{"compound": "BClBrI", "space_group": "P21/m", "system": "at p = 3 GPa", "method": "HSE06+BSE", "binding energy E_b of the lowest-energy direct exciton [eV]": 1.443, "lowest optically allowed excitonic transition energy [eV]": 3.490, "589 nm refractive index with excitonic contributions included": 2.150}
{"compound": "CaY2F8", "space_group": "C2/m", "method": "HSE06+BSE", "binding energy E_b of the lowest-energy direct exciton [eV]": 2.001, "lowest optically allowed excitonic transition energy [eV]": 7.386, "589 nm refractive index with excitonic contributions included": 1.546}
{"compound": "Li4OCl2", "space_group": "I4/mmm", "method": "HSE06+BSE", "binding energy E_b of the lowest-energy direct exciton [eV]": 0.796, "lowest optically allowed excitonic transition energy [eV]": 6.334, "589 nm refractive index with excitonic contributions included": 1.864}
{"compound": "KNa2TlBrCl3", "space_group": "Pm", "method": "HSE06+BSE", "binding energy E_b of the lowest-energy direct exciton [eV]": 0.769, "lowest optically allowed excitonic transition energy [eV]": 3.890, "589 nm refractive index with excitonic contributions included": 2.000}
{"compound": "MgCN2", "space_group": "P63/mmc", "system": "under +4.5% shear between [1-100] and [0001]", "method": "G0W0+BSE", "binding energy E_b of the lowest-energy direct exciton [eV]": 1.246, "589 nm refractive index with excitonic contributions included": 1.823}
{"compound": "BaTiTa2O8", "space_group": "C2/m", "method": "HSE06+BSE", "binding energy E_b of the lowest-energy direct exciton [eV]": 1.087, "lowest optically allowed excitonic transition energy [eV]": 3.910, "589 nm refractive index with excitonic contributions included": 2.026}
{"compound": "MgGeF4", "space_group": "Amm2", "method": "HSE06+BSE", "binding energy E_b of the lowest-energy direct exciton [eV]": 1.012, "lowest optically allowed excitonic transition energy [eV]": 4.812, "589 nm refractive index with excitonic contributions included": 1.870}
{"compound": "ScZnAlO4", "space_group": "R3m", "system": "-3.6% uniaxial strain along [0001]", "method": "HSE06+BSE", "binding energy E_b of the lowest-energy direct exciton [eV]": 0.474, "lowest optically allowed excitonic transition energy [eV]": 4.702, "589 nm refractive index with excitonic contributions included": 2.006}